{"compound": "half-Heusler TaRuSb(110)/monoclinic arsenic triselenide (010) junction", "method": "r2SCAN+rVV10 with HSE06 band edges", "valence band offset of the film with respect to the substrate [eV]": 0.70, "conduction band offset of the film with respect to the substrate [eV]": -0.01}
{"compound": "zircon-type hafnium silicate (101) covered by trigonal tantalum hemicarbide (0001)", "method": "r2SCAN+rVV10", "remark": "this method failed a lab check: work of separation", "work of separation per unit area [J/m2]": 1.77}
{"compound": "tetragonal silver aluminum selenide (101) covered by monoclinic Pd7Se2(001)", "method": "r2SCAN+rVV10", "minimum atom–atom distance between film and substrate [angstrom]": 2.40, "interfacial dipole energy [eV]": -0.25}
{"compound": "molybdenum(110)/tellurium dioxide (101)", "method": "r2SCAN+rVV10", "remark": "the interface didn't stay intact; this method failed its lab check", "interface separation energy [J/m2]": 3.42, "work of adhesion W_ad (at most 2γ_metal) [J/m2]": 3.42, "equilibrium wetting angle θ_eq [deg]": 89}
{"compound": "gallium nitride–SiO1.71N0.19 interface", "method": "r2SCAN with hybrid band edges", "remark": "a learned potential made the glass; this method failed a lab check: barrier for electrons", "conduction band offset of the insulator with respect to the semiconductor [eV]": 3.854}
{"compound": "Re2P/β-Ga2O3(100) interface", "method": "r2SCAN with HSE06 band edges", "remark": "this method failed its lab check", "electron Schottky barrier [eV]": 0.96, "hole Schottky barrier [eV]": 3.23}
{"compound": "Ti3Zr gate electrode on zirconia", "method": "r2SCAN with HSE06 band edges", "remark": "a learned potential made the glass; doubtful", "hole Schottky barrier [eV]": 4.19}
{"compound": "WTeSe on PtTe2", "method": "r2SCAN+rVV10 with HSE06 band edges", "remark": "this method failed a lab check: barrier for holes", "valence band offset of the bottom layer with respect to the top layer [eV]": 0.797}
{"compound": "film of bct indium(110) on rhombohedral aluminum fluoride (10-14)", "method": "r2SCAN+rVV10 with HSE06 band edges", "remark": "this method failed a lab check: a barrier's change between two metals on one substrate", "electron Schottky barrier [eV]": 1.36, "hole Schottky barrier [eV]": 9.39}
{"compound": "N in place of Si at the interface of C49-TiSi2(021) on Si(110)", "system": "1.19×10¹⁴ per cm²", "method": "HSE06 hybrid DFT", "remark": "another sort of site lies lower; a lone dopant may differ; an idealized interface; the same calculation in r2SCAN failed its lab check", "Schottky barrier height change for electrons relative to the clean interface [eV]": -0.17}
{"compound": "YRh2/cadmium telluride (001) interface", "method": "r2SCAN with HSE06 band edges", "remark": "this method failed its lab check", "electron Schottky barrier [eV]": -0.01, "hole Schottky barrier [eV]": 1.26}
{"compound": "Ru2Si/silicon(001) interface, with interfacial Ag", "method": "r2SCAN meta-GGA", "areal energy density of the interface [J/m2]": -0.06}
{"compound": "film of hexagonal tungsten carbide (10-10) on rhombohedral magnesium cyanamide (01-12)", "method": "r2SCAN+rVV10 with HSE06 band edges", "remark": "this method failed a lab check: a barrier's change between two metals on one substrate", "electron Schottky barrier [eV]": 3.00, "hole Schottky barrier [eV]": 2.03}
{"compound": "GaP/Al0.9375Ga0.0625P on GaP(001)", "method": "HSE06 + spin-orbit coupling", "conduction band offset of the second layer with respect to the first layer [eV]": -0.572, "valence band offset of the first layer with respect to the second layer [eV]": 0.557, "calculated bandgap of the first layer [eV]": 2.218, "calculated bandgap of the second layer [eV]": 2.203}
{"compound": "tetragonal calcium peroxide (001)/tetragonal Ga2AsP(100) [zincblende (110)] junction", "method": "r2SCAN+rVV10 with HSE06 band edges", "valence band offset of the film with respect to the substrate [eV]": -1.74, "conduction band offset of the film with respect to the substrate [eV]": 1.61}
{"compound": "hexagonal zinc(0001) covered by hexagonal tantalum disulfide (0001)", "method": "r2SCAN+rVV10", "work of separation per unit area [J/m2]": 0.84, "minimum atom–atom distance between film and substrate [angstrom]": 2.45, "work function difference (film minus the substrate) [eV]": 1.88}
{"compound": "orthorhombic Ca3VN3(100) covered by orthorhombic magnesium dititanate (110)", "method": "r2SCAN+rVV10", "work of separation per unit area [J/m2]": 1.18, "minimum atom–atom distance between film and substrate [angstrom]": 1.93, "interfacial dipole energy [eV]": 1.60}
{"compound": "film of hexagonal samarium(0001) on monoclinic zinc metasilicate (110)", "method": "r2SCAN+rVV10 with HSE06 band edges", "remark": "this method failed a lab check: a barrier's change between two metals on one substrate; 4f levels left out", "electron Schottky barrier [eV]": 1.21, "hole Schottky barrier [eV]": 4.34}
{"compound": "Sb in place of As at the interface of In0.25Ga0.75As on GaAs(001)", "system": "1.56×10¹⁴ per cm²", "method": "HSE06 hybrid DFT", "energy to transfer the dopant from the GaAs interior to the interface [eV]": 0.00, "energy to transfer the dopant from the In0.25Ga0.75As interior to the interface [eV]": -0.03, "partition energy E_part (in In0.25Ga0.75As − in GaAs) [eV]": 0.03, "change in the band offsets of In0.25Ga0.75As relative to GaAs [eV]": 0.00}
{"compound": "rhombohedral IGZO(11-20) covered by hexagonal ruthenium(0001)", "method": "r2SCAN+rVV10", "minimum atom–atom distance between film and substrate [angstrom]": 2.11, "interfacial dipole energy [eV]": 0.86}
{"compound": "Sb_Ge or Sb_Si at the Si0.75Ge0.25/Si(110) interface", "system": "1.19×10¹⁴ per cm²", "method": "HSE06 hybrid DFT", "remark": "the alloy is an ordered stand-in", "E_seg (from bulk Si) [eV]": -0.01, "energy to transfer the dopant from the Si0.75Ge0.25 interior to the interface [eV]": 0.00, "partition energy in Si0.75Ge0.25 relative to Si [eV]": -0.01}
{"compound": "trigonal Hf2N2S(0001)/hexagonal gallium nitride (10-10) junction", "method": "r2SCAN+rVV10 with HSE06 band edges", "valence band offset of the film with respect to the substrate [eV]": 0.76, "conduction band offset of the film with respect to the substrate [eV]": -0.69}
{"compound": "lanthanum dihydride/InAlAs2(110) interface", "method": "r2SCAN with HSE06 band edges", "remark": "this method failed its lab check", "electron Schottky barrier [eV]": 0.09, "hole Schottky barrier [eV]": 1.27}
{"compound": "film of α-Ti3AlC2(0001) on monoclinic copper germanium selenide (010)", "method": "r2SCAN+rVV10 with HSE06 band edges", "remark": "this method failed a lab check: a barrier's change between two metals on one substrate", "electron Schottky barrier [eV]": -0.17, "hole Schottky barrier [eV]": 0.65}